Calculated properties

Crystal & System & Theory & Remark & Result \\
\hline
amorphous Ga-Zn oxide (Ga:Zn = 2:1) & O atom (bonded to 3 Ga; 2.95 Å from the defect) at an O vacancy with one H 4.1 Å away (charge -1; as H on metal; the missing O was bonded to 2 Ga and 1 Zn; the metals nearest to the vacant site are Zn at 1.3 Å, Ga at 1.4 Å, Ga at 2.5 Å, Ga at 3.3 Å and Ga at 3.7 Å) & HSE06 on r2SCAN geometries & such values missed their lab check; a learned potential made the glass; metals trap two of the electrons; includes a lasting rearrangement of the glass & NQCC C_Q for ¹⁷O 4.99 MHz \\
amorphous In-Zn oxide (In:Zn = 1:3) & O atom (bonded to 4 Zn; 3.18 Å from the defect) at an O vacancy holding two H (charge +2; as one H on metal and a hydroxyl; the missing O was bonded to 4 Zn; nearest metals Zn at 1.9 Å, Zn at 1.9 Å, Zn at 2.1 Å, Zn at 3.2 Å and Zn at 3.4 Å) & LAK on r2SCAN geometries & such values missed their lab check; a learned potential made the glass & NQCC C_Q for ¹⁷O -2.60 MHz \\
amorphous In-Ga oxide (In:Ga = 2:1) & O atom (bonded to 2 In and 1 Ga; 3.58 Å from the defect) at an O vacancy (charge +2; the missing O was bonded to 2 In and 1 Ga; nearest metals Ga at 2.0 Å, In at 2.3 Å, In at 2.6 Å, Ga at 2.9 Å and Ga at 3.7 Å) & r2SCAN meta-GGA & such values missed their lab check; a learned potential made the glass & NQCC C_Q for ¹⁷O 3.94 MHz; EFG tensor asymmetry 0.17 \\
a-InGaZnO$_4$ (cooling rate 3 K/ps) & O atom (bonded to 4 In; 2.65 Å from the defect) at an O vacancy with one H 3.6 Å away (charge -1; as H on metal; the missing O was bonded to 2 In and 1 Zn; the metals nearest to the vacant site are Zn at 1.4 Å, Ga at 1.5 Å, In at 2.4 Å, Zn at 2.9 Å and Zn at 3.5 Å) & LAK on r2SCAN geometries & such values missed their lab check; a learned potential made the glass; metals trap two of the electrons, and in HSE06 such forms are almost never as stable as charge +1 & NQCC C_Q for ¹⁷O -2.23 MHz \\
amorphous 2:1:3 indium-gallium-zinc oxide & O atom (bonded to 1 In, 1 Ga and 1 Zn; 2.11 Å from the defect) at interstitial H (charge +1; as a hydroxyl; nearest metals Ga at 2.5 Å, In at 2.5 Å, Ga at 2.8 Å, Zn at 2.9 Å and In at 2.9 Å) & HSE06 on r2SCAN geometries & such values missed their lab check; a learned potential made the glass & NQCC C_Q for ¹⁷O 4.78 MHz \\
amorphous 2:1:2 indium-gallium-zinc oxide & O atom (bonded to 3 In and 1 Zn; 3.50 Å from the defect) at an O vacancy (charge 0; the missing O was bonded to 2 In and 2 Ga; nearest metals In at 1.9 Å, Ga at 2.1 Å, Ga at 2.2 Å, In at 2.4 Å and Zn at 2.9 Å) & r2SCAN meta-GGA & such values missed their lab check; a learned potential made the glass; it may ionize in a larger cell & NQCC C_Q for ¹⁷O -3.59 MHz; EFG tensor asymmetry 0.79 \\
amorphous indium-gallium oxide (1:5 In:Ga) & O atom (bonded to 3 Ga; 3.80 Å from the defect) at an O vacancy (charge 0; the missing O was bonded to 3 Ga; nearest metals Ga at 1.5 Å, Ga at 1.7 Å, Ga at 1.9 Å, Ga at 3.6 Å and Ga at 3.6 Å) & r2SCAN meta-GGA & such values missed their lab check; a learned potential made the glass & NQCC C_Q for ¹⁷O 5.23 MHz; EFG tensor asymmetry 0.45 \\
amorphous indium-zinc oxide (1:2 In:Zn) & O atom (bonded to 1 In and 3 Zn; 2.74 Å from the defect) at interstitial H (charge -1; as H on metal; nearest metals Zn at 1.6 Å, In at 2.2 Å, Zn at 2.4 Å, In at 3.1 Å and Zn at 3.1 Å) & r2SCAN meta-GGA & such values missed their lab check; a learned potential made the glass; usually not the lowest form at this charge & NQCC C_Q for ¹⁷O -2.51 MHz; EFG tensor asymmetry 0.36 \\
amorphous gallium-zinc oxide (1:5 Ga:Zn) & O atom (bonded to 4 Zn; 3.17 Å from the defect) at an O vacancy (charge +2; the missing O was bonded to 1 Ga and 2 Zn; nearest metals Zn at 2.2 Å, Zn at 2.3 Å, Ga at 2.7 Å, Ga at 3.1 Å and Zn at 3.3 Å) & LAK on r2SCAN geometries & such values missed their lab check; a learned potential made the glass; includes a lasting rearrangement of the glass & NQCC C_Q for ¹⁷O -1.89 MHz \\
amorphous 3:1:1 indium-gallium-zinc oxide & O atom (bonded to 3 In and 1 Ga at 1.90 to 2.38 Å), defect-free, melt-quenched sample 6 & r2SCAN with semicore states & such values missed their lab check; a learned potential made the glass & NQCC C_Q for ¹⁷O 2.27 MHz \\
amorphous gallium-zinc oxide (1:1 Ga:Zn) & O atom (bonded to 3 Ga and 1 Zn; 2.52 Å from the defect) at an O vacancy (charge +2; the missing O was bonded to 2 Ga and 1 Zn; nearest metals Zn at 1.8 Å, Ga at 2.0 Å, Ga at 2.4 Å, Ga at 3.0 Å and Zn at 3.2 Å) & HSE06 on r2SCAN geometries & such values missed their lab check; a learned potential made the glass & NQCC C_Q for ¹⁷O 4.38 MHz \\
amorphous gallium-zinc oxide (1:2 Ga:Zn) & O atom (bonded to 1 Ga and 2 Zn; 3.44 Å from the defect) at interstitial H (charge -1; as H on metal; nearest metals Ga at 1.6 Å, Zn at 2.9 Å, Zn at 3.1 Å, Ga at 3.2 Å and Zn at 3.4 Å) & HSE06 on r2SCAN geometries & such values missed their lab check; a learned potential made the glass; usually not the lowest form at this charge & NQCC C_Q for ¹⁷O 4.89 MHz \\
amorphous indium-gallium oxide (1:2 In:Ga) & O atom (bonded to 2 In and 1 Ga; 2.94 Å from the defect) at an O vacancy holding one H (charge -1; as H on metal; the missing O was bonded to 2 In and 1 Ga; nearest metals Ga at 1.6 Å, In at 2.4 Å, In at 2.5 Å, Ga at 3.2 Å and Ga at 3.4 Å) & r2SCAN meta-GGA & such values missed their lab check; a learned potential made the glass; metals trap two of the electrons, and in HSE06 such forms are almost never as stable as charge +1; includes a lasting rearrangement of the glass & NQCC C_Q for ¹⁷O 5.09 MHz; EFG tensor asymmetry 0.49 \\
amorphous indium-zinc oxide (2:1 In:Zn) & O atom (bonded to 3 In and 1 Zn; 2.87 Å from the defect) at an O vacancy (charge 0; the missing O was bonded to 4 In; nearest metals In at 2.0 Å, In at 2.0 Å, In at 2.5 Å, In at 2.6 Å and In at 3.3 Å) & r2SCAN meta-GGA & such values missed their lab check; a learned potential made the glass; it may ionize in a larger cell; includes a lasting rearrangement of the glass & NQCC C_Q for ¹⁷O 2.84 MHz; EFG tensor asymmetry 0.05 \\
amorphous 1:4:1 indium-gallium-zinc oxide & O atom (bonded to 3 Ga; 2.73 Å from the defect) at an O vacancy (charge +2; the missing O was bonded to 1 In and 3 Ga; nearest metals Ga at 2.1 Å, Ga at 2.2 Å, Ga at 2.3 Å, In at 2.5 Å and Ga at 3.1 Å) & HSE06 on r2SCAN geometries & such values missed their lab check; a learned potential made the glass; includes a lasting rearrangement of the glass & NQCC C_Q for ¹⁷O 6.94 MHz \\
amorphous In2O3 & O atom (bonded to 3 In; 3.41 Å from the defect) at an O vacancy (charge +2; the missing O was bonded to 4 In; nearest metals In at 2.2 Å, In at 2.6 Å, In at 2.7 Å, In at 2.8 Å and In at 3.6 Å) & r2SCAN meta-GGA & such values missed their lab check; a learned potential made the glass; includes a lasting rearrangement of the glass & NQCC C_Q for ¹⁷O 5.75 MHz; EFG tensor asymmetry 0.15 \\